Computed values

| crystal | system | method | remark | result |
|---|---|---|---|---|
| Ru(0001) (clean surface) | reaction [C5H7O2]* + Ru(cymene)(chd) → [C5H7O2]Ru(cymene)* + chd (Ru(cymene)(chd) = (1,3-cyclohexadiene)(p-cymene)ruthenium) at a full inhibitor layer of acetylacetone (enol) (bound by Hacac → C5H7O2* + ½ H2; 2.5 per nm²), less one molecule per cell,, surface cell area 1.57 nm² | r2SCAN+rVV10 | not checked against measurements; a spectator ligand has slipped on or left its metal; other bonds change too | overall reaction energy, separated reactants to separated products 0.25 eV |
| detachment of the CH2CH2CHCHCH2CHCHCH ring from Rh(cyclo[CH2CH2CHCHCH2CHCHCH])* on Rh(211), with both the ring and Rh remaining adsorbed | - | RPBE//rev-vdW-DF2 | this method puts whole depositions too far uphill | surface reaction energy ΔE, each adsorbate in its own cell 0.14 eV |
| the reaction SiHBr3* → SiHBr2* + Br* on Si-terminated C49-TiSi2(021) (axes a < c < b) | - | r2SCAN+rVV10//rev-vdW-DF2 | not checked against measurements | surface reaction energy ΔE, each adsorbate in its own cell -1.55 eV |
| W(110) (clean surface) | reaction MoCl5 → MoCl4* + Cl* at a full inhibitor layer of pentanenitrile (bound by BuCN → C5H8N* + ½ H2; 2.7 per nm²), surface cell area 1.48 nm² | rev-vdW-DF2//r2SCAN+rVV10 | not checked against measurements; the inhibitors move aside, over an unknown barrier | reaction energy before product desorption, relative to the separated reactants -1.81 eV |
| the reaction CHCHCHCHCH* → CHCHCCHCH* + H* on Mo(110) | - | RPBE//rev-vdW-DF2 | not checked against measurements | surface reaction energy ΔE, each adsorbate in its own cell -0.38 eV |
| Cu(111) (clean surface) | reaction SiMe3(NMe2) → C5H14NSi* + H* (by C-H scission; SiMe3(NMe2) = (dimethylamino)trimethylsilane), surface cell area 0.88 nm² | rev-vdW-DF2//r2SCAN+rVV10 | not checked against measurements | reaction energy before product desorption, relative to the separated reactants -0.09 eV |
| the reaction cyclo[C(CH2CH3)(SiH)CHCHCHCH]* → cyclo[C(CH2CH3)(Si)CHCHCHCH]* + H* on Ni/Si-terminated NiSi(111) | - | rev-vdW-DF2 | not checked against measurements; the surface itself rearranges | surface reaction energy ΔE, each adsorbate in its own cell -0.49 eV |
| amorphous HfO2 with 6.7 OH per 100 Å² of surface | reaction O-H* + Hf(MeCp)2Me(OMe) → O-Hf(MeCp)2(OMe)* + CH4 (Hf(MeCp)2Me(OMe) = methoxo(methyl)bis(methylcyclopentadienyl)hafnium) at a full inhibitor layer of (dimethylamino)trimethylsilane (bound by SiMe3(NMe2) + H* → SiC3H9* + C2H7N; 2.5 per nm²), less one molecule per cell,, surface cell area 1.19 nm² | rev-vdW-DF2//r2SCAN+rVV10 | not checked against measurements; a spectator ligand has slipped on or left its metal; one patch of a glass that a learned potential made | reaction energy before product desorption, relative to the separated reactants -1.14 eV |
| amorphous SiO2 with 4.1 OH per 100 Å² of surface | reaction Ru(tmm)(CO)3 → Ru(tmm)(CO)2* + CO (Ru(tmm)(CO)3 = tricarbonyl(trimethylenemethane)ruthenium) at a full inhibitor layer of HCOOH (bound by HCOOH + OH* → CHO2* + H2O; 4.1 per nm²), surface cell area 1.45 nm² | ωB97M-V//r2SCAN+rVV10 | not checked against measurements; one patch of a glass that a learned potential made; the separated products may be too high; the slab has a lower form | overall reaction energy, separated reactants to separated products 1.06 eV |
| the reaction CCN* → CN* + C* on Si-terminated PtSi(011) (axes b < a < c) | - | r2SCAN+rVV10//rev-vdW-DF2 | not checked against measurements | surface reaction energy ΔE, each adsorbate in its own cell 1.04 eV |
| elementary step BBB* → B2* + B* at the Al/Rh-terminated (110) surface of RhAl | - | optB88-vdW//rev-vdW-DF2 | not checked against measurements | surface reaction energy ΔE, each adsorbate in its own cell 0.54 eV |
| reaction CHCHCHCHC* + O* → CCHCHCHC* + OH* on the Ir(111) surface | - | RPBE//rev-vdW-DF2 | not checked against measurements | surface reaction energy ΔE, each adsorbate in its own cell -0.05 eV |